DFT results

formula; space group; case; functional; remark; result
hydroxylated α-cristobalite SiO2(101) (single silanols, 4.9 OH/nm²); -; "reaction O-SiCl3* + H2 → O-SiHCl2* + HCl (co-reactant's ligand exchange; following O-H* + SiCl4 → O-SiCl3* + HCl; the grafted Si is bonded to one O of the surface), cell area 1.63 nm²"; r²SCAN+rVV10; -; "H-Cl distance at the transition state (a bond that the reaction forms) 1.83 Å; Si-H distance at the transition state (a bond that the reaction forms) 1.72 Å; H-H distance at the transition state (a bond that the reaction breaks) 0.86 Å; Si-Cl distance at the transition state (a bond that the reaction breaks) 2.60 Å; lower bound on the transition state's imaginary frequency 547 cm-1"
NH2/H-terminated AlN(10-10) (one NH2 per surface Al, one H per surface N); -; "reaction N-AlMeCl* + NH2 → N-AlMe(NH2)* + Cl (ligand's substitution by a radical; following N-H* + AlMe2Cl → N-AlMeCl* + CH4; the grafted Al is bonded to one N and one NH2 of the surface), cell area 0.93 nm²"; r²SCAN+rVV10; no other adsorption site was searched; zero-point correction to the adsorption energy before reaction 0.03 eV
single Bi adatom on F-terminated Si(111) (one F per surface Si atom); -; -; transition-state theory on r²SCAN+rVV10; "this method missed its lab check on barriers; the search for paths was incomplete; the adatom is metastable, as it's lower once it enters or rearranges the surface; an idealized termination; the prefactor is assumed, and may be tenfold off; only a scale, as the barrier is under 3 kT"; "rate per path of hopping in the easiest direction (25 °C) 4.2e+12 s⁻¹; rate per path of hopping in the easiest direction (100 °C) 5.7e+12 s⁻¹; rate per path of hopping in the easiest direction (250 °C) 8.7e+12 s⁻¹; rate per path of hopping in the easiest direction (400 °C) 1.2e+13 s⁻¹"
Mo(110), with half a layer of O in threefold hollows (2×1); -; "Hf atom (in C13H17HfO; bonded to O and 10 C, and to O of the surface) of reacted Hf(MeCp)2Me(OMe) (split into C13H17HfO (on Mo and O) and CH3 (on Mo)), coverage 0.55 per nm²"; RPBE ΔSCF on r²SCAN+rVV10 geometries; "not checked against measurements; other products may be lower; less sure for a transition metal in a compound"; core-level Hf 4f7/2 binding-energy shift (relative to Hf bonded to O and 11 C in gaseous Hf(MeCp)2Me(OMe), after adding the adsorbate-free surface's work function) 0.34 eV
amorphous HfO2 surface with 6.7 nm⁻² OH, modified by OH→F replacement at 1.7 nm⁻²; -; recoil ejection of HfF from the surface, centre-of-mass kick of 17.91 eV on HfF along the outward normal, anchored by 5 Hf-O bonds, Hf 3.22 Å under the highest atom, 1.19 nm² cell, 0 K, one trajectory, fragment defined as the kicked atoms plus attached ligands, excluding any that came off; r²SCAN molecular dynamics; "may be off, as the trajectory didn't conserve energy well; a learned potential made the glass"; "rise of the departing fragment (at 13.3 fs) 0.54 Å; rise of the departing fragment (at 26.8 fs) 1.05 Å; rise of the departing fragment (at 41.8 fs) 1.54 Å; rise of the departing fragment (at 58.3 fs) 2.01 Å; rise of the departing fragment (at 77.8 fs) 2.51 Å; rise of the departing fragment (at 101.8 fs) 3.00 Å"
ZrO2; P21/c, #14; brittle cleavage parallel to the (010) crystallographic plane, baddeleyite polymorph, lattice parameters a < b < c, monoclinic angle 99°, split between atomic planes spaced by 0.08 Å to give two oxygen-terminated surfaces; r²SCAN; -; "density of broken bonds 29.5 per nm²; longitudinal elastic stiffness along the plane's normal 399 GPa"
ZnInGaO4; R3m, #160; substitutional Zr on the Ga site, ordered model, q = +1, n_def = 1×10²⁰ cm⁻³, T = 300 K, BTE-RTA without phonon-carrier scattering; PBEsol (partly with r²SCAN force constants) + T-matrix and Boltzmann transport; "the same calculation in r2SCAN missed its lab check on dopants that give free carriers; the defect's scattering is probably a little low; the real, disordered material conducts heat much less well"; phonon mean free path (below which 50% of the heat is carried) 180 nm
the reaction Ru(cymene)(chd)* → Ru(cyclo[CH2CHCHCHCHCH])(cymene)* + H* on Ru(0001) precovered with 7.5 O per nm²; -; 1.59 nm² cell, chd: 1,3-cyclohexadiene, cymene: p-cymene; harmonic transition-state theory on optB88-vdW//rev-vdW-DF2; "the same calculation in rev-vdW-DF2 missed its lab check on clean surfaces' barriers; any barrier to entering the layer is left out; may be too fast, as any rise to the separated fragments isn't counted"; log10 of the reaction probability per collision from the gas (300 °C, if the layer doesn't block it) 0.0
polar o-phase (Pca21) ZrO2(001) with RhAl(110) top and bottom contacts shorted together; -; 8 cation planes thick, CsCl-type RhAl strained to fit the film, abrupt single-domain model, polarization counted from cubic fluorite, polarized from bottom to top, with one O moved from the film's outermost layer into the electrode at the top interface, one per 80 Å², neutral cell, planes counted from the interface that the polarization points away from; r²SCAN+rVV10; "not checked against measurements; an electrode reconstructed; the defect may be spread over several sites"; "mean cation Bader charge in cation plane 1 2.56 e; mean cation Bader charge in cation plane 2 2.68 e; mean cation Bader charge in cation plane 3 2.68 e; mean cation Bader charge in cation plane 4 2.68 e; mean cation Bader charge in cation plane 5 2.68 e; mean cation Bader charge in cation plane 6 2.68 e"
gaseous RhOI2; -; name: diiodooxorhodium; B2GP-PLYP-D3(BJ)//ωB97X-D3(BJ); "not checked against measurements; this method's vertical and adiabatic electronic energies are in an impossible order, so at least one is poor"; "vertical ionization energy 8.99 eV; adiabatic ionization energy (the cation is rearranged) 9.85 eV"
sublimation Al2(hmds)2(Me)2(NH2)2(s) → Al2(hmds)2(Me)2(NH2)2(g); -; molecular solid in P21/c, primitive cell of 2 formula units, assumed to pack like the corresponding gallium compound; PBE0-D4//rev-vdW-DF2; the same calculation in rev-vdW-DF2 missed its lab check on differences between like compounds; "static sublimation energy (no vibrations) 136.5 kJ/mol; sublimation enthalpy at 298 K 132.1 kJ/mol; D4 dispersion part of the static sublimation energy 153.5 kJ/mol"
a free-standing (001) film of 6 cation layers cut from monoclinic (P21/c) ZrO2; -; 2×1 cell, bare, doped with 1 Al for Zr and 1 F for O per 54 Å² cell, dopants in the middle layers; LDA on r²SCAN+rVV10 geometries; not checked against measurements; "solution energy (taking up corundum and HF and giving off monoclinic ZrO2 and H2O) 0.292 eV per Al; magnitude of the change on doping in the vacuum-level step 0.11 eV"